Calculated properties

When a metal with a share of the trapped electrons at an O vacancy holding one H (charge -1; with two electrons trapped on metals) in In-Zn-O in the amorphous phase (In:Zn at. ratio 1:2) is calculated with r2SCAN ΔSCF (remark: not checked against measurements; a learned potential made the glass; without the cell's charged background, about 0.2 eV higher per unit of positive charge; most sites may ionize in a larger cell; some sites include a lasting rearrangement of the glass; most sites are probably less stable than at charge +1), the core-level In 3d binding-energy shift (relative to its element's mean in the defect-free film, mean over 21 sites where that is In) is -0.45 eV, the core-level In 3d binding-energy shift (relative to its element's mean in the defect-free film, lowest of 21 sites where that is In) is -0.78 eV, the core-level In 3d binding-energy shift (relative to its element's mean in the defect-free film, highest of 21 sites where that is In) is 0.00 eV, the core-level In 3d binding-energy shift (relative to its element's mean in the defect-free film, mean over the 6 sites where it's bonded to 3 O) is -0.44 eV, the core-level In 3d binding-energy shift (relative to its element's mean in the defect-free film, mean over the 10 sites where it's bonded to 4 O) is -0.49 eV and the core-level Zn 2p binding-energy shift (relative to its element's mean in the defect-free film, mean over 19 sites where that is Zn) is 0.01 eV.
We ran HSE06 ΔSCF on r2SCAN geometries on an In atom (neighbours O at 2.09, 2.14, 2.17, 2.20 and 2.36 Å; H at 1.95 Å; nearest metal Ga at 3.06 Å; 1.95 Å from the defect) at an O vacancy holding one H (charge +1; as H on metal; the missing O was bonded to 4 In; nearest metals In at 2.2 Å, In at 2.2 Å, In at 2.5 Å, In at 2.6 Å and Ga at 3.6 Å) in In-Ga-O in the amorphous phase (In:Ga at. ratio 2:1) (remark: not checked against measurements; a learned potential made the glass; without the cell's charged background, about 0.2 eV higher per unit of positive charge) and found that its core-level In 3d binding-energy shift (relative to its element's mean in the defect-free film) is 0.23 eV.
When an In atom (neighbours O at 2.16, 2.16, 2.24, 2.25 and 2.34 Å; H at 1.87 Å; nearest metal Zn at 3.15 Å; 1.87 Å from the defect) at an O vacancy holding two H (charge 0; as two H on metals; the missing O was bonded to 3 In; nearest metals In at 1.8 Å, In at 2.2 Å, In at 2.3 Å, In at 3.1 Å and In at 3.3 Å) in In-Zn-O in the amorphous phase (In:Zn at. ratio 5:1) is calculated with LAK ΔSCF on r2SCAN geometries (remark: not checked against measurements; a learned potential made the glass; includes a lasting rearrangement of the glass), the core-level In 3d binding-energy shift (relative to its element's mean in the defect-free film) is 0.19 eV.
We ran HSE06 ΔSCF on an In atom (bonded to 4 O at 2.14 to 2.44 Å and 1 Ga at 2.71 Å; 1.9 Å from the defect's centre; 0.3 Å into the amorphous In3GaZn2O8 from the interface) at an O vacancy (charge 0; 1.1 Å into the amorphous In3GaZn2O8 from the interface) in a stack of amorphous In$_3$GaZn$_2$O$_8$ capped with amorphous Al$_2$O$_3$ (remark: atoms' shifts narrowly missed their lab check; one small model of the interface; includes a wider rearrangement of the stack; atoms move off their sites) and found that its core-level In 3d binding-energy shift (relative to the mean line inside the amorphous In3GaZn2O8 without the defect) is -0.22 eV.
When an In atom (bonded to 5 O at 2.11 to 2.34 Å; 2.8 Å from the defect's centre; 3.4 Å into the amorphous In2O3 from the interface) at an O vacancy with 2 N in place of 2 O beside it (charge +5; spin moment 1 μB; 0.7 Å into the amorphous In2O3 from the interface) in a stack of amorphous In$_2$O$_3$ capped with amorphous HfO$_2$ is calculated with r2SCAN ΔSCF on HSE06 geometries (remark: atoms' shifts narrowly missed their lab check; one small model of the interface; the mean of any spin-split line; includes a wider rearrangement of the stack; an unsure alignment; atoms move off their sites; the defect has rebonded away from its first site), the core-level In 3d binding-energy shift (relative to the mean line inside the amorphous In2O3 without the defect) is 0.73 eV.
When an In atom (with a share of the trapped electrons; neighbours O at 2.12, 2.15, 2.19 and 2.23 Å; nearest metal In at 2.91 Å; 5.06 Å from the defect) at an O vacancy holding one H (charge -1; as H on metal; the missing O was bonded to 3 In and 1 Ga; nearest metals In at 1.9 Å, In at 2.0 Å, Ga at 2.1 Å, In at 2.7 Å and Ga at 3.7 Å) in amorphous In-Ga oxide (In:Ga = 3:1) is calculated with r2SCAN ΔSCF (remark: not checked against measurements; a learned potential made the glass; it may ionize in a larger cell; metals trap two of the electrons, and in HSE06 such forms are almost never as stable as charge +1; without the cell's charged background, about 0.2 eV higher per unit of positive charge), the core-level In 3d binding-energy shift (relative to its element's mean in the defect-free film) is -0.24 eV.
We ran LAK ΔSCF on r2SCAN geometries on an In atom (neighbours O at 2.06, 2.13, 2.20 and 2.21 Å; H at 1.77 Å; nearest metal Zn at 3.24 Å; 1.77 Å from the defect) at an O vacancy holding two H (charge +2; as one H on metal and a hydroxyl; the missing O was bonded to 4 In; nearest metals In at 2.1 Å, In at 2.3 Å, In at 2.3 Å, In at 2.7 Å and Zn at 3.7 Å) in In-Zn-O in the amorphous phase (In:Zn at. ratio 2:1) (remark: not checked against measurements; a learned potential made the glass; without the cell's charged background, about 0.2 eV higher per unit of positive charge) and found that its core-level In 3d binding-energy shift (relative to its element's mean in the defect-free film) is 0.16 eV.
When an In atom (bonded to 1 H at 2.11 Å and 3 As at 2.56 to 2.58 Å; bonded to the added H; 8.0 Å into the In0.5Ga0.5As from the interface) at interstitial H (charge +1; 9.0 Å into the In0.5Ga0.5As from the interface) in a stack of As-terminated In$_{0.5}$Ga$_{0.5}$As(001)/Al$_2$O$_3$ heterostructure is calculated with HSE06 ΔSCF (remark: atoms' shifts narrowly missed their lab check; one small model of the interface; the alloy is an ordered stand-in), the core-level In 3d binding-energy shift (relative to the same atom without the defect) is 0.77 eV.
We ran HSE06 ΔSCF on r2SCAN geometries on an In atom (with a share of the trapped electrons; neighbours O at 2.12, 2.14, 2.16 and 2.42 Å; nearest metal Ga at 2.80 Å; 2.63 Å from the defect) at interstitial H (charge -1; as a hydroxyl; nearest metals Zn at 2.4 Å, Zn at 2.5 Å, In at 2.6 Å, Ga at 2.9 Å and Ga at 3.3 Å) in a-InGaZnO (In:Ga:Zn = 2:3:1) (remark: not checked against measurements; a learned potential made the glass; metals trap two of the electrons, and in HSE06 such forms are almost never as stable as charge +1; includes a lasting rearrangement of the glass; without the cell's charged background, about 0.2 eV higher per unit of positive charge) and found that its core-level In 3d binding-energy shift (relative to its element's mean in the defect-free film) is -0.22 eV.
When an In atom (neighbours O at 2.07, 2.09, 2.11, 2.14 and 2.15 Å; nearest metal In at 2.96 Å; 2.2 Å from the defect) at an O vacancy (charge +2; the missing O was bonded to 4 In; nearest metals In at 2.2 Å, In at 2.5 Å, In at 2.5 Å, In at 2.6 Å and In at 3.1 Å) in a-InGaZnO (In:Ga:Zn = 4:1:1) is calculated with HSE06 ΔSCF on r2SCAN geometries (remark: not checked against measurements; a learned potential made the glass; without the cell's charged background, about 0.2 eV higher per unit of positive charge), the core-level In 3d binding-energy shift (relative to its element's mean in the defect-free film) is 0.56 eV.
We ran HSE06 ΔSCF on r2SCAN geometries on an In atom (neighbours O at 2.10, 2.17, 2.18, 2.20, 2.33 and 2.49 Å; nearest metal Zn at 3.01 Å; 2.93 Å from the defect) at interstitial H (charge +1; as a hydroxyl; nearest metals Zn at 2.5 Å, In at 2.8 Å, In at 2.9 Å, In at 3.0 Å and In at 3.0 Å) in a-InGaZnO (In:Ga:Zn = 10:1:1) (remark: not checked against measurements; a learned potential made the glass; the structure isn't a minimum in HSE06; includes a lasting rearrangement of the glass; without the cell's charged background, about 0.2 eV higher per unit of positive charge) and found that its core-level In 3d binding-energy shift (relative to its element's mean in the defect-free film) is 0.49 eV.
When an In atom (with a share of the trapped electrons; neighbours O at 2.16, 2.20 and 2.28 Å; nearest metal Ga at 2.83 Å; 2.54 Å from the defect) at interstitial H (charge -1; as a hydroxyl; nearest metals Ga at 2.4 Å, Ga at 2.5 Å, In at 2.5 Å, Ga at 3.3 Å and Ga at 3.5 Å) in a-InGaZnO (In:Ga:Zn = 1:4:1) is calculated with HSE06 ΔSCF on r2SCAN geometries (remark: not checked against measurements; a learned potential made the glass; the structure isn't a minimum in HSE06; metals trap two of the electrons, and in HSE06 such forms are almost never as stable as charge +1; includes a lasting rearrangement of the glass; without the cell's charged background, about 0.2 eV higher per unit of positive charge), the core-level In 3d binding-energy shift (relative to its element's mean in the defect-free film) is -0.77 eV.
We ran LAK ΔSCF on r2SCAN geometries on a random atom in a-InGaZnO (In:Ga:Zn = 2:1:1) (pristine structure) (remark: not checked against measurements; a learned potential made the glass) and found that its core-level In 3d binding-energy shift (relative to its element's mean in the defect-free film, mean over 16 sites) is -0.04 eV, its core-level In 3d binding-energy shift (relative to its element's mean in the defect-free film, lowest of 16 sites) is -0.61 eV, its core-level In 3d binding-energy shift (relative to its element's mean in the defect-free film, highest of 16 sites) is 0.73 eV, its scatter (1σ) of the core-level In 3d binding-energy shift (over 16 sites) is 0.31 eV, its core-level In 3d binding-energy shift (relative to its element's mean in the defect-free film, mean over the 7 sites where it's bonded to 5 O) is 0.07 eV and its core-level In 3d binding-energy shift (relative to its element's mean in the defect-free film, mean over the 9 sites where it's bonded to 6 O) is -0.13 eV.